First-principles data

HISS+SOC run on CdClO₂Sb (P2₁/m, #11), (010)-oriented surface, d_slab = 8.0 Å finished: CBM depth below vacuum = 2.94 eV
r2SCAN run on AuHf₃N (R3̄m, #166), P_N defect, substitution level 1/7 finished: DOS within ~0.4 eV of EF = 0.511 states/eV per atom